Calculated properties

## AlN, hafnium–hydrogen complex (Hf_Al–H_i), charge 0, atom: Hf with 1 H at 1.85 Å and 4 N at 2.04 to 2.11 Å, part of the defect
r²SCAN ΔSCF results
remark: such values missed their lab check, which had only other elements; the frozen core may make Hf's shifts 10 to 20% too large
Hf 4f core-level binding energy shift relative to substitutional Hf on the Al site in charge state +1: -0.90 eV
initial-state contribution to the Hf 4f core-level shift relative to substitutional Hf on the Al site in charge state +1: -0.87 eV
final-state contribution to the Hf 4f core-level shift relative to Hf on the Al site in charge state +1: -0.03 eV

## one H2 molecule on free-standing monolayer 1H-MoS2 with a vacancy of one Mo and three of its S neighbours (cut from the upper face)
r²SCAN+rVV10 results
remark: r2SCAN+rVV10 missed its lab check on the few such cases measured; the defect has reconstructed, with an atom moved to another site; one such state, which may not be the lowest
energy with respect to the free gas in the chemisorbed configuration: 0.191 eV

## alpha-Al2O3 in R-3c, hafnium–nitrogen complex (HfAl–NO), in its lowest form at each charge
hybrid DFT (HSE06) results
remark: not checked against measurements
relaxation volume in charge state -1 with the Fermi level at the valence band maximum: 14.5 Å^3
ΔV_rel (q = -1, EF = EC): 6.3 Å^3

## amorphous In-Ga-Zn oxide (In:Ga:Zn = 1:4:1), O atom (neighbours Zn at 1.88 Å (which has 4 O), Ga at 1.89 Å (5 O), Zn at 1.99 Å (4 O), Ga at 2.15 Å (5 O)), defect-free, quenched sample 7, 1 eV broadening, energy scale calibrated to ZnO's measured peak
LAK with a full core hole on r²SCAN geometries results
remark: such values missed their lab check; a learned potential made the glass
O K-edge onset energy (σ = 0.25 Mb): 532.38 eV
E_centroid (O K-edge XAS, 528–548 eV): 539.16 eV
oxygen K-edge absorption peak energy (1st of 4 peaks): 533.7 eV
position of the 2nd of 4 oxygen K-edge absorption peaks: 538.1 eV
O K-edge XAS peak energy E_peak (3rd of 4): 543.3 eV
energy of the 4th of 4 peaks in the oxygen K-edge X-ray absorption spectrum: 547.2 eV

## O vacancy near the interface of Hf0.5Zr0.5O2/SiO2 on the Si(001) substrate, 1.0 Å into the amorphous SiO2 from interface 4, the lower (001) face of Si against SiO2, at a site bonded to 2 Si
DFT (r2SCAN) results
remark: one site in one model; a metastable level in HSE06; not converged with the cell's size; the same calculation in HSE06 missed its lab check
thermodynamic transition level ε(+2/+1) relative to the Si valence band maximum: 0.38 eV

## the aqueous reaction H3PO4 + Ti(OH)3(NHTiF3) → TiF3(OP(O)(OH)2) + Ti(OH)3(NH2), undissociated molecules at 1 mol/L in pure water, no explicit solvent
ωB97M-V/SMD//B3LYP-D4 results
remark: checked against only a few measurements
free energy of reaction ΔGr (T = 25 °C): -72.9 kJ/mol
electronic reaction energy: -84.8 kJ/mol

## the reaction AlCl3* → AlCl2* + Cl* on Al-terminated RuAl(100) precovered with 5.6 Cl per nm², 1.07 nm² cell
harmonic transition-state theory on rev-vdW-DF2 results
remark: this method missed its lab check on clean surfaces' barriers; the saddle has no imaginary mode on a rigid slab; the search may have missed a lower arrangement of the layer; any barrier to entering the layer is left out; may be too fast, as any rise to the separated fragments isn't counted
log10 of the reactive sticking probability at 300 °C, assuming no blocking by the layer: 0.0

## β-Si3N4(0001) covered with NH2 (6.0 nm⁻²) and NH (6.0 nm⁻²), band of the symmetric C-H stretch of CH3 bonded to C (2 modes per cell) at the reacting site before the step N-Hf(NH2)(NEtMe)2* + NH3 → N-Hf(NH2)2(NEtMe)* + HNEtMe (earlier: Hf(NEtMe)4 binds at N-H and loses NEtMe as HNEtMe, then NH3 replaces the grafted group's NEtMe with NH2, releasing HNEtMe), 1.5 nm² cell
r²SCAN+rVV10 results
bond length averaged over the stretching bonds: 1.095 Å
Cartesian IFC between the bonded atoms in the bond direction: 29.5 eV/Å²

## clean c-TaN(100) with a distorted structure, surface Ta atom (bonded to 5 N, and to I of the adsorbate; 0.6 Å below the adsorbate-free surface's top heavy atom; one of 4 alike) beside reacted SiI4 (split into I2Si (on Ta) and 2 × I (on Ta)), coverage 0.65 per nm²
r²SCAN ΔSCF on r²SCAN+rVV10 geometries results
remark: its lab check passed, but had no case like this; the thin slab distorts; the surface is metastable, as it has a lower form; the slab is probably too thin, so it may be 0.4 eV off; its calibration, in a metal, may not carry over; other products may be lower
Ta 4f7/2 core-level binding energy (CLBE, Fermi-level reference, aligned to one measured peak): 23.96 eV

## protolytic elimination of HF from AlF3 + CH3SH to form Al(CH3S)F2 in the gas phase
ωB97X-D3(BJ) results
length of the first reactant's aluminum–fluorine bond undergoing reaction: 1.64 Å
Mayer's bond order for the reacting aluminum-fluorine bond in the first-listed reactant: 1.15
atomic charge of Al in the first reactant from Hirshfeld population analysis: 0.86 e
R_H–S (reacting bond in reactant 2): 1.34 Å
MBO(H–S) for the reacting bond in the second reactant: 0.98

## GaN(10-10):NH2,H (one NH2 per top Ga, one H per top N) with 6.1 NH2 nm⁻² → F, 0.99 nm² cell
r²SCAN+rVV10 results
surface-modification-induced change in vacuum level relative to the electrostatic potential at the slab center: 2.62 eV

## monoclinic HfO2 in P21/c, Sr on Hf's site next to a vacancy of O, in its lowest form at each charge
hybrid DFT (HSE06) results
remark: the supercell may bias an open shell's anisotropy; not checked against measurements
lowest eigenvalue of the elastic dipole tensor in charge state -1, with the Fermi level at the VBM (positive for lattice expansion): 6.0 eV
intermediate principal value of the force dipole tensor (elastic dipole, positive for dilation of the crystal) in the -1 charge state, EF at the valence band top: 10.8 eV
maximum eigenvalue of the elastic dipole tensor Pij for q = -1 and EF = E_VBM (positive = expansive): 18.4 eV

## amorphous In-Ga mixed oxide with a molar In-to-Ga ratio of 1:2, Ga atom (bonded to 4 O at 1.81 to 1.87 Å), defect-free, quenched sample 7
LAK on r²SCAN geometries results
remark: such values missed their lab check; a learned potential made the glass
⁷¹Ga QCC (C_Q): -15.1 MHz

## amorphous InGaZnO_x (In/Ga/Zn molar ratio 1/1/2), O atom (bonded to 3 In and 1 Zn; 3.67 Å from the defect) at interstitial H (charge +1; as a hydroxyl; nearest metals In at 2.7 Å, In at 2.8 Å, Zn at 2.9 Å, Zn at 2.9 Å and Ga at 3.1 Å)
HSE06 on r²SCAN geometries results
remark: such values missed their lab check; a learned potential made the glass
¹⁷O quadrupolar coupling constant C_Q: -2.18 MHz

## Zn2SnO4 in P4122, Ag on Zn's site, on the 4a site with 6 O neighbours at a mean 2.13 Å
DD-RSH-CAM results
remark: this charge state isn't settled
shortest Ag–O bond length, q = -1: 2.28 Å
off-center distance of the Ag dopant, charge state -1: 0.12 Å

## reaction 1/3 [CuCl]3(g) + 1/2 H2(g) → Cu(s) + HCl(g)
RPBE//rev-vdW-DF2 results
remark: this method missed its lab check, putting depositions too far uphill
reaction energy (electronic): -0.01 eV
reaction free energy ΔG(T = 200 °C, pi = 1 bar for each gas): -0.07 eV
reaction free energy ΔG(T = 300 °C, pi = 1 bar for each gas): -0.08 eV
reaction free energy ΔG(T = 400 °C, pi = 1 bar for each gas): -0.10 eV